Calculated properties

Within r²SCAN+rVV10, the Cu(111)/wz-GaN(0001)/Cu(111) heterostructure under short-circuit conditions (8 cation planes thick, fcc Cu strained to fit the film, abrupt single-domain model, at the interface that the polarization points toward) (remark: not checked against measurements) is found to have an area-normalised count of contacts from film gallium to electrode copper of 31.0 per nm², a shortest distance from a film gallium atom to an electrode copper atom of 2.45 Å and an average Ga(film)–Cu(electrode) contact distance of 2.68 Å.